compound & symmetry & system & method & remark & result \\
\hline
Au3Bi & Pmmn & - & r2SCAN & - & mean density of states in a window of roughly ±0.2 eV centred on EF 0.394 states/eV per atom \\
TiV4 & Fmmm & on the lattice of TiNb4 & r2SCAN & - & net magnetic moment μ 0.85 μB per atom \\
InB₂NAs₂ & P3m1 & - & OFR2 & doubtful: it includes the strain energy of another functional's geometry & formation enthalpy 0.10 eV/atom \\
AgInSn & C2/m & +1% uniaxial strain along [001] & r2SCAN & - & V/N 24.8 Å^3/atom \\
Mg₂LaBiO₆ & R3 & - & HSEsol & doubtful & hole effective mass mh* harmonically averaged over directions 2.363 m₀ \\
CaRuO₄ & I4₁/amd & -3% (001) biaxial strain, out-of-plane dimension fixed & r2SCAN & - & electron effective mass m* 4.91 m₀ \\
Ca₂Pt₂GaSn₃ & Cm & P = 0.5 GPa & r2SCAN & - & V/N 21.7 Å^3/atom \\
Hf8Ni4As3P & Cm & +1.5% biaxial strain in the (001) plane, other dimensions held & rev-vdW-DF2 & - & mean density of states in a window of roughly ±0.4 eV centred on EF 0.675 states/eV per atom \\
MnCoPd₂Cu₈ & I4mm & - & PBEsol & - & formation enthalpy 0.02 eV/atom \\
CaLaBiZrO₆ & R3 & at the lattice parameters of SrLaBiZrO₆ & r²SCANh & - & threshold energy for strong absorption (10 per micrometer) 5.255 eV; R at 589 nm 12.52 %; refractive index at a wavelength of 589 nm 2.095; extinction coefficient κ (λ = 589 nm) 0.000; refractive index at a wavelength of 193 nm 2.977; extinction coefficient κ (λ = 193 nm) 0.991 \\
CrC & Fm-3m & -1% biaxial strain in the (001) plane & PBEsol & - & mean density of states in a window of roughly ±0.2 eV centred on EF 1.070 states/eV per atom; avg. Fermi velocity vF 2.886 10⁵ m/s; strain energy Es 3.713 meV per atom; average in-plane stress (σxx + σyy)/2 (tensile > 0) -7.546 GPa \\
Ag₂ZnGeSe₂Te₂ & C2 & - & PBEsol & - & formation enthalpy -0.17 eV/atom \\